At the ωB97M-V//ωB97X-D3(BJ) level, dissociative electron capture by gaseous IrO2Cl2 to give IrO2Cl⁻ and atomic chlorine (remark: not checked against measurements) shows a 0 K thermochemical threshold energy of -1.46 eV.
According to ωB97M-V//ωB97X-D3(BJ), the gas-phase dissociative ionization e⁻ + HNMe2 → CH2NHMe + H⁺ + 2 e⁻ (parent molecule: dimethylamine) has a 0 K thermochemical threshold energy of 17.32 eV.
At the PBE0-D3(BJ)//ωB97X-D3(BJ) level, the gas-phase dissociative electron attachment e⁻ + AlF3(SMe2) → AlF2(SMe2)⁻ (as loosely held pieces) + F (remark: not checked against measurements) shows a 0 K thermochemical threshold energy of 5.47 eV.
At the B2GP-PLYP-D3(BJ)//ωB97X-D3(BJ) level, the gas-phase dissociative electron attachment e⁻ + ZnCl(acac) → Zn(acac) + Cl⁻ (acac: acetylacetonato) (remark: not checked against measurements) shows a 0 K thermochemical threshold energy of 1.03 eV.
At the PBE0-D3(BJ)//ωB97X-D3(BJ) level, the gas-phase dissociative electron attachment e⁻ + CF3CH=CHF → CF3⁻ + CHF=CH (parent molecule: (E)-1,3,3,3-tetrafluoropropene) (remark: not checked against measurements) shows a 0 K thermochemical threshold energy of 3.12 eV.
At the B2GP-PLYP-D3(BJ)//ωB97X-D3(BJ) level, the gas-phase ion-pair formation e⁻ + AlMe3(NCMe) → AlMe2(NCMe)⁺ + CH3⁻ + e⁻ (NCMe: acetonitrile) (remark: not checked against measurements) shows a 0 K thermochemical threshold energy of 8.15 eV.
At the B2GP-PLYP-D3(BJ)//ωB97X-D3(BJ) level, the reaction Cr(PF3)2(g) + e⁻ → Cr(PF3)⁺(g) + PF3(g) + 2e⁻ (remark: not checked against measurements; spin-contaminated) shows a 0 K thermochemical threshold energy of 6.17 eV.
According to ωB97M-V//ωB97X-D3(BJ), dissociative electron capture by gaseous CF2BrI to give CFBrI⁻ and atomic fluorine (remark: not checked against measurements) has a 0 K thermochemical threshold energy of 2.43 eV.
At the ωB97M-V//ωB97X-D3(BJ) level, dissociative electron attachment to gas-phase AlH2(AsH3) yielding rearranged AlH(AsH3)⁻ and H (remark: not checked against measurements) shows a 0 K thermochemical threshold energy of 0.14 eV.
At the r2SCAN-D4//ωB97X-D3(BJ) level, the gas-phase dissociative electron attachment e⁻ + InMe2(PH3) → InMe(PH3) + CH3⁻ (remark: not checked against measurements) shows a 0 K thermochemical threshold energy of 1.31 eV.
At the PBE0-D3(BJ)//ωB97X-D3(BJ) level, the electron-impact fragmentation of CH2ClBr gas into the cation CH2Cl⁺ and the atomic anion Br⁻ (remark: not checked against measurements) shows a 0 K thermochemical threshold energy of 8.27 eV.
According to B2GP-PLYP-D3(BJ)//ωB97X-D3(BJ), the gas-phase dissociative electron attachment e⁻ + Ir(C5Me5)(CO) → Ir(CO) + C5Me5⁻ (remark: not checked against measurements; a ground state's spin is unsure) has a 0 K thermochemical threshold energy of 2.21 eV.